Simulation summary

r2SCAN predicts that CsSnO(BO₃) in No. 189 has a density of 5.42 g/cm³, an energy above competing phases of 126 meV/atom and a cohesive energy of 5.13 eV/atom.

r2SCAN predicts that Zr₄CuP in No. 97 has a density of 6.76 g/cm³, a cohesive energy of 5.68 eV/atom and a states at Fermi level of 0.901 per eV per atom.

PBE gives Hf₂Ir₂GeTe in No. 115 a density of 12.79 g/cm³, an energy above competing phases of 50 meV/atom, a cohesive energy of 6.38 eV/atom and a states at Fermi level of 0.00 per eV per atom.

r2SCAN gives Li4Si2H in Cmmm a density of 1.55 g/cm³, an energy above competing phases of -5 meV/atom, a cohesive energy of 2.88 eV/atom and a states at Fermi level of 0.08 per eV per atom.

r2SCAN predicts that LiPtH in No. 187 has a density of 11.09 g/cm³, an energy above competing phases of 54 meV/atom, a cohesive energy of 3.67 eV/atom and a states at Fermi level of 0.18 per eV per atom.

r2SCAN gives ScZrSi₄ in No. 38 a density of 4.11 g/cm³, an energy above competing phases of 23 meV/atom, a cohesive energy of 5.33 eV/atom and a states at Fermi level of 0.25 per eV per atom.

r²SCAN+rVV10 predicts that potassium hexafluoroarsenate in No. 147 has a density of 2.86 g/cm³ and a cohesive energy of 3.82 eV/atom.

r2SCAN gives ThRuSi in No. 129 a density of 9.72 g/cm³, a cohesive energy of 6.50 eV/atom and a states at Fermi level of 0.418 per eV per atom.

r2SCAN predicts that Sc(ClO2)3 in R32 has a density of 1.86 g/cm³, an energy above competing phases of 327 meV/atom and a cohesive energy of 3.19 eV/atom.

r²SCAN+rVV10 gives Cs₂KSbCl₆ in No. 225 a density of 3.10 g/cm³, an energy above competing phases of 25 meV/atom and a cohesive energy of 3.18 eV/atom.

r2SCAN predicts that MoRuGe in No. 62 has a density of 10.08 g/cm³, an energy above competing phases of 121 meV/atom, a cohesive energy of 5.35 eV/atom and a states at Fermi level of 0.61 per eV per atom.

PBEsol gives CsThS₂ in No. 166 a density of 6.11 g/cm³ and a states at Fermi level of 0.71 per eV per atom.

Measurements on ZrV2 (Fd-3m) find a density of 6.4 g/cm³. r2SCAN gives C15 ZrV2 in Fd-3m a density of 6.28 g/cm³, an energy above competing phases of 63 meV/atom, a cohesive energy of 4.95 eV/atom and a states at Fermi level of 1.42 per eV per atom.

r2SCAN gives TiPd₃Cd₂H in No. 123 a density of 9.75 g/cm³, an energy above competing phases of 61 meV/atom, a cohesive energy of 3.52 eV/atom and a states at Fermi level of 0.38 per eV per atom.

PBEsol gives BiCuO2 in P21/m a density of 7.97 g/cm³.

r2SCAN predicts that Os₂AgAu₂Al₃ in No. 99 has a density of 13.26 g/cm³, an energy above competing phases of 43 meV/atom, a cohesive energy of 4.93 eV/atom and a states at Fermi level of 0.35 per eV per atom.

r²SCAN+rVV10 gives TiGePo in No. 129 a density of 8.10 g/cm³, an energy above competing phases of 14 meV/atom, a cohesive energy of 4.29 eV/atom and a states at Fermi level of 0.31 per eV per atom.

r2SCAN predicts that TaRh₂B₂ in No. 144 has a density of 12.06 g/cm³, an energy above competing phases of -12 meV/atom, a cohesive energy of 6.87 eV/atom and a states at Fermi level of 0.38 per eV per atom.

r2SCAN predicts that TmCuGaO₄ in No. 160 has a density of 7.32 g/cm³, an energy above competing phases of 93 meV/atom and a states at Fermi level of 0.05 per eV per atom.

r2SCAN gives Na₂HfH₆ in No. 189 a density of 4.35 g/cm³, an energy above competing phases of -121 meV/atom and a cohesive energy of 2.94 eV/atom.

r2SCAN predicts that CaAgAs in P-62m has a density of 5.78 g/cm³, an energy above competing phases of -43 meV/atom and a states at Fermi level of 0.00 per eV per atom.

r2SCAN predicts that Li₂Rh₆B₃ in No. 187 has a density of 9.01 g/cm³, a cohesive energy of 5.20 eV/atom and a states at Fermi level of 0.348 per eV per atom.

r²SCAN+rVV10 predicts that RbBrO3 in R3m has a density of 4.12 g/cm³, an energy above competing phases of 97 meV/atom and a cohesive energy of 2.91 eV/atom.

Measurements on SnO (P4/nmm) find a density of 6.45 g/cm³ (given as specific gravity) and a cohesive energy of 4.32 eV per atom (heats of formation). r²SCAN+rVV10 gives α-stannous oxide in No. 129 a density of 6.52 g/cm³, an energy above competing phases of 39 meV/atom, a cohesive energy of 4.58 eV/atom and a states at Fermi level of 0.02 per eV per atom.